Computed values

Ti2VPd [P4/mmm], (101) surface, ending in half a plane of V over Ti | DFT-r2SCAN | electron work function 3.6 eV
SrIrIn5 [P4/mmm], (001) surface, ending in 2 In over Ir | DFT-r2SCAN | electron work function 3.9 eV
Sr3Cu2Ga4 [C2/m], (100) surface, ending in Sr over Ga | DFT-r2SCAN | electron work function 2.7 eV
orthorhombic Cu2CdSnSe2S2 [Fmm2], (010)-oriented surface, terminated by S over 2 Cu | DFT-r2SCAN | electron work function 5.6 eV
DyCu4Au [F-43m], (100) surface, ending in half a plane of Cu over Dy | DFT-r2SCAN | electron work function 3.7 eV
tetragonal NiPd3 [P4/mmm], (001)-oriented surface, terminated by Pd over Ni | DFT-r2SCAN | electron work function 4.8 eV
tetragonal PrNi2Ge2 [I4/mmm], (001)-oriented surface, terminated by Ge over 2 Ni | DFT-r2SCAN | electron work function 4.7 eV
tetragonal NiZn4 [I4/m], (101)-oriented surface, terminated by Zn over Zn and Ni | DFT-r2SCAN | electron work function 4.3 eV